{"formula": "Ge1 O6 Pd2", "sg": "C2/m, #12", "xc": "r²SCAN+D3(BJ)", "volume per atom [Å^3/atom]": 11.2}
{"formula": "Cs1 O4 Rb2 Re1", "sg": "I4̄, #82", "case": "-3.6% [110] uniaxial strain", "xc": "PET-OMAD-S (machine-learned potential)", "strain energy [meV atom⁻¹]": 2.506, "tension-positive uniaxial stress [GPa]": -1.135}
{"formula": "Ba1 Ni2 Zn3", "sg": "Cmcm, #63", "case": "sheared by +3.38% between the [001] and [010] axes", "xc": "r²SCAN", "near-Fermi-level density of states (DOS, window half-width ≈ 0.4 eV) [states/eV per atom]": 0.548, "strain energy [meV atom⁻¹]": 2.914, "tangential stress [GPa]": 1.550}
{"formula": "Sn1 Ti3", "sg": "Pm3̄m, #221", "case": "ε_biax = +2.4% in the (110) plane", "xc": "MS-B86bl", "near-Fermi-level density of states (DOS, window half-width ≈ 0.2 eV) [states/eV per atom]": 1.350, "average v_F [10⁵ m/s]": 1.775, "strain energy [meV atom⁻¹]": 14.03, "⟨σ_∥⟩ (tension positive) [GPa]": 5.381}
{"formula": "Pb3CdSSe3", "sg": "P4mm", "case": "+0.5% biaxial strain in the (001) plane", "xc": "vdW-DF2", "volume per atom [Å^3/atom]": 30.8}
{"formula": "Hf4MnFe3", "sg": "P4/mmm", "case": "at 8 GPa", "xc": "PBEsol", "near-Fermi-level density of states (DOS, window half-width ≈ 0.2 eV) [states/eV per atom]": 0.583, "largest local spin magnetic moment μ_spin [μB]": 0.028}
{"formula": "Cr1 Cu5", "sg": "Cm, #8", "xc": "HSEsol", "magnetization M [μB per atom]": 0.00}
{"formula": "MgTi2B6", "sg": "P6/mmm", "xc": "r²SCAN", "ρ [g/cm³]": 3.881, "mean distance to the closest neighbouring atom [angstrom]": 1.956, "unit-cell edge length a [angstrom]": 5.276, "c-axis length [angstrom]": 3.282, "mean distance between the titanium site and the 12 closest atoms [angstrom]": 2.400}
{"formula": "open-framework Si (Si24)", "case": "sheared by +1.12% between the [010] and [100] axes", "xc": "PBEsol", "strain energy [meV atom⁻¹]": 0.393, "tangential stress [GPa]": 0.522}
{"formula": "Ti3Cu5", "sg": "P4/mmm", "xc": "SevenNet-l3i5 (machine-learned potential)", "remark": "without LO-TO splitting", "top zone-centre optical mode [cm^-1]": 290}
{"formula": "Ba1 Sn5", "sg": "P6/mmm, #191", "xc": "rev-vdW-DF2", "volume per atom [Å^3/atom]": 31.5}
{"formula": "Na2 S4 Si1 Zn1", "sg": "Pc, #7", "xc": "r²SCAN", "ΔE_f [eV atom⁻¹]": -1.13}